Simulation summary

Q: What does a learned potential, at 300 K with vibrations, on a structure that the potential relaxed and DFT didn't give for SrTaN₂ (space group R3̄m, #166)?
A: The volume at 300 K from a machine-learned potential including vibrational effects is 13.20 A^3/atom.